When Co3Fe2Ge (space group C2/m) is calculated with HSE06, the net magnetic moment is 1.95 μB per atom.
When Fe8Pt6CoPd (space group P-1) (at 5 GPa) is calculated with PBEsol, the net magnetic moment is 1.62 μB per atom.